DFT results

Within r2SCAN ΔSCF, a complex of Zn replacing Ga and a missing As atom (Zn_Ga–v_As) in gallium(III) arsenide (GaAs) (charge +2, atom: Ga with 3 As at 2.39 to 2.40 Å, 3.0 Å from the defect) (remark: such values missed their lab check, which had only other elements; one k-point can split like atoms by about 0.3 eV) is found to have a Ga 2p BE shift due to initial-state effects, relative to the perfect lattice of 1.05 eV.

A Ga atom (bonded to 3 N at 1.96 to 2.00 Å; 0.0 Å from the defect's centre; 0.7 Å into the GaN from the interface at the Ga face (0001) of GaN) at a Ga dangling bond (backed by three N) (charge 0; spin moment 1 μB; 0.7 Å into the GaN from the interface at the Ga face (0001) of GaN) in a stack of SiO2/GaN (polar faces) was studied in PBEsol ΔSCF on HSE06 geometries (remark: atoms' shifts narrowly missed their lab check; one small model of the interface), where its initial-state part of ΔE_B(Ga 2p) w.r.t. the mean E_B of interior sites in GaN with the defect absent equals -0.26 eV and its Ga 2p CLS, final-state term (zero at the mean line inside defect-free GaN) equals -0.17 eV.